DFT results

r2SCAN+rVV10 predicts that C₁₈H₁₄N₂O₃S (P1̄) has a C–H nearest-neighbor distance of 1.08 Å, an O–N nearest-neighbor distance of 1.29 Å, a C–N nearest-neighbor distance of 1.34 Å, a smallest carbon–carbon separation d_min of 1.36 Å and an O–S nearest-neighbor distance of 1.43 Å.
r2SCAN gives CoPdCu (P4/nmm) a local magnetic moment on Co of 2.15 Bohr magnetons and a local magnetic moment on Pd of 0.13 Bohr magnetons.
r2SCAN gives Ba₃WO₆ (P2₁/c) a formation energy of -2.91 eV atom⁻¹.
r2SCAN+rVV10 gives KPuSn₂Br₈ (P2/m) an electron band mass of 11.00 m_e.
r2SCAN predicts that ordered PdSe₀.₅S₀.₅ (P4̄m2) has a calculated band gap of 0.00 eV.
r2SCAN predicts that TlSn₂SbO₈ (Cmmm) has an energy above the convex hull of 27 meV atom⁻¹, a cohesion energy of 4.35 eV atom⁻¹, a density ρ of 7.67 g/cm³ and a formation energy per atom including spin-orbit coupling of -1.515 eV atom⁻¹.
r2SCAN+rVV10 gives CsLaSiS₄ (P2₁/m) a calculated band gap of 3.18 eV.
r2SCAN predicts that Nb6MoPt (I4/mmm) has a formation energy of -0.21 eV atom⁻¹.
r2SCAN gives Mg₁₄CoGa (Amm2) a Mg–Co nearest-neighbor distance of 2.87 Å, a Mg–Ga nearest-neighbor distance of 2.89 Å and a smallest magnesium–magnesium separation d_min of 2.98 Å.
r2SCAN gives DyCu₂Ge₂ (I4/mmm) a worst-axis resistivity scaling figure of merit ρ_0 × λ of 18.5 ×10⁻¹⁶ Ω m².
r2SCAN gives PdTe₂ (Pa3̄) a Pd–Te nearest-neighbor distance of 2.76 Å.
r2SCAN gives YFeAl₁₁ (C2/m) a mean Bader effective charge Q_B of Y of 1.56 e, a mean Bader effective charge Q_B of Fe of -2.46 e and a mean Bader effective charge Q_B of Al of 0.08 e.